Simulation summary

rev-vdW-DF2 run on cyclo-C(CH₂CH₃)(SiCl)CHCHCHCH_ads at the Ni/Si-terminated NiSi(111) surface (remark: this method missed its lab check; the surface itself rearranges; some starts fell apart, so it may be short-lived) finished: ΔEf [CH₄(g)/SiH₄(g)/HCl(g)/H₂(g) reference] = 4.17 eV
B3LYP-D4/C-PCM with no outer waters run on [Ti(C₅HF₆O₂)(OH)₃(H₂O)] species in an aqueous medium, distorted octahedral, singlet, ligand bound by 2 carbonyl O; ligand, in any protonation state: hexafluoroacetylacetonate finished: length of the O–H bond to the most positive H atom = 0.971 Å, zero point energy EZP = 335.9 kJ mol⁻¹, number of atoms coordinated to Ti = 6
r2SCAN+rVV10 run on GeCl₄ adsorption on Si(100)-2×1 with a single H on each atom of every dimer, coverage 0.85 × 10¹⁴ cm⁻², molecular state (remark: at best metastable, as a reacted form is lower in r2SCAN+rVV10) finished: adsorption-induced deformation energy of the surface = 0.02 eV, adsorbate distortion energy = 0.00 eV, interaction term of the adsorption energy, with adsorbate and surface in their deformed geometries = -0.35 eV, nonlocal vdW term of the adsorption energy = -0.29 eV, change in zero-point energy upon adsorption = 0.01 eV, highest-frequency harmonic mode of the adsorbate = 447 cm⁻¹
r2SCAN+rVV10 run on Pca2₁ ZrO₂ with La on 6.25% and Nb on 6.25% of the cation sites, (001) epitaxial film, -2% biaxial strain, alloy modeled by one Zr₂₈La₂Nb₂O₆₄ SQS finished: cell volume divided by the number of cation sites = 33.62 Å^3, average anion off-centering along the polar direction, relative to the fluorite sites = 0.295 Å, average in-plane normal stress, (σ1 + σ2)/2, tension positive = -9.0 GPa
rev-vdW-DF2 with HSE06 band edges run on AsIn₄P₃ (P4̄3m, no. 215), Mg in an interstitial position (Mgᵢ), ordered alloy, chemical potentials referenced to the elemental phases (remark: a lower state may be missing; not checked against measurements) finished: defect formation energy E^f for a mid-gap Fermi level = 0.10 eV, most stable charge state with the Fermi level at midgap = 2 e
RPBE ΔSCF on r2SCAN+rVV10 geometries run on bare, unpassivated (001) surface of the C54 polymorph of TiSi₂, C atom (bonded to O and 2 C) of intact adsorbed acetylacetone (enol), 0.64 nm⁻² coverage (remark: its lab check passed, but had no case like this; the thin slab distorts; the surface is metastable, as it has a lower form) finished: C 1s binding energy (referenced to the Fermi level, calibrated to one measured line) = 286.04 eV
optB88-vdW//rev-vdW-DF2 run on formation of iPr-amd* and SiCl₃* from SiCl₃N(C(CH₃)(NCH(CH₃)₂))(CH(CH₃)₂)* on the NiSi₂(111) surface terminated by Si atoms, iPr-amd: N,N'-diisopropylacetamidinate (remark: the same calculation in rev-vdW-DF2 missed its lab check; a lower, chelated state may have been missed; the saddle is mainly another motion than the bond's breaking) finished: Ea from the adsorbed reactant = 0.80 eV
rev-vdW-DF2 run on reaction RuOF4(g) + 1/3 Al(CH3)3(g) → Ru(s) + 1/3 AlF3(g) + CF2O(g) + H2(g) + HF(g) (remark: this method missed its lab check, putting depositions too far uphill) finished: ΔE_rxn (electronic) = -3.87 eV, free energy change of the reaction at 200 °C, 1 bar of each gas = -5.17 eV, free energy change of the reaction at 300 °C, 1 bar of each gas = -5.41 eV, free energy change of the reaction at 400 °C, 1 bar of each gas = -5.64 eV
B2GP-PLYP-D3(BJ)//ωB97X-D3(BJ) run on splitting of a free TiI₄ molecule into neutral TiI₃ and I fragments (remark: not checked against measurements) finished: bond strength (BDE, 0 K) = 3.07 eV
ωB97M-V//ωB97X-D3(BJ) run on the gas-phase dissociative electron attachment e⁻ + TiCl3(OMe) → TiCl2(OMe) + Cl⁻ (remark: not checked against measurements; unsure, as CCSD(T) disagrees) finished: thermochemical reaction threshold ΔE(0 K) = 0.20 eV
RPBE on r2SCAN geometries run on Ta4N3 (I4/mmm), Cu migration by the interstitial mechanism, an ordered alloy (remark: not checked against measurements; a lower path may be missing) finished: migration barrier within the (001) plane = 4.02 eV, Em (3D), upper bound = 4.24 eV, formation energy of the highest transition state for Cu migration, referenced to bulk Cu = 7.37 eV
r²SCAN run on α-aluminum oxide, Pd-on-Al substitution (Pd_Al), lowest formation energy configuration for each q (remark: not checked against measurements) finished: defect relaxation volume for q = 0 = 7.7 Å^3
rev-vdW-DF2 run on the reaction SiH3I* → SiH2I* + H* on Si-terminated PtSi(011) (axes b < a < c) (remark: this method missed its lab check) finished: Ea from the adsorbed reactant = 0.38 eV, Ea,app (from the gas-phase reactant) = -0.09 eV
LAK on r2SCAN geometries run on InGaZnO₄ in a low-density amorphous state at 5.53 g/cm³, O atom (bonded to 3 In and 1 Ga at 1.78 to 2.43 Å), quenched sample no. 3, free of defects (remark: such values missed their lab check; a learned potential made the glass) finished: ¹⁷O quadrupole coupling C_Q (eQV_zz/h) = -3.32 MHz
r2SCAN+rVV10 run on SF₆ adsorbed on the Mo(110)(2×1)-O surface with O in threefold hollows at 1/2 ML, coverage 0.89 × 10¹⁴ cm⁻², molecular state (remark: not checked against measurements; at best metastable, as a reacted form is lower in r2SCAN+rVV10) finished: binding energy to the surface (negative if bound) = -0.33 eV
r²SCAN run on a-Ga-Zn-O (cation ratio Ga:Zn = 1:2), O atom (bonded to 3 Ga; 3.37 Å from the defect) at an O vacancy holding two H (charge +2; as one H on metal and a hydroxyl; the missing O was bonded to 1 Ga and 3 Zn; nearest metals Ga at 1.9 Å, Zn at 1.9 Å, Zn at 2.1 Å, Zn at 2.8 Å and Zn at 3.3 Å) (remark: such values missed their lab check; a learned potential made the glass) finished: ¹⁷O quadrupole coupling C_Q (eQV_zz/h) = 5.22 MHz, asymmetry parameter of the nuclear quadrupole interaction = 0.75